First-principles data

trigonal Mg<sub>2</sub>Pd<sub>3</sub>Sb (P-3m1, #164), -1.2% equibiaxial strain in (0001) / PBEsol / density of states within about 0.2 eV of the Fermi energy: 0.347 states/eV per atom / strain energy E<sub>s</sub>: 3.429 meV atom⁻¹ / average in-plane stress (tensile positive): -2.813 GPa